crystal	space group	method	result
rhombohedral CaSc3Ni8	No. 160	r²SCAN	formation energy -0.38 eV per atom
rhombohedral Y8GaGe3Se4	No. 166	r2SCAN+rVV10	formation energy -1.56 eV per atom
orthorhombic Na3VO2S2	No. 61	r²SCAN	hole mass (along c) 12 m_e; hole mass (along b) 13 m_e; hole mass (along a) 15 m_e
LiSrBiCl6	P-31c	r2SCAN+rVV10	field gradient Vzz (Li) 0.011 ×10²¹ V/m²; field gradient's asymmetry (Li) 0.00; quadrupole coupling size (Li) 0.011 MHz; highest NQR line (Li) 0.005 MHz; field gradient Vzz (Sr) 2.35 ×10²¹ V/m²; field gradient's asymmetry (Sr) 0.00